At the revPBE level, a two-dimensional crystal of ZnBi2Te4 in R-3m, No. 166 (thickness 1 layer) shows a computed band gap of 0.62 eV.
According to DFT (PBEsol), face-centered cubic Pd (001) (slab thickness = 9.8 Å) has a computed band gap of 0.00 eV. Experimentally, bulk Pd (Fm-3m) has a band gap of 0 eV (a metal, no gap).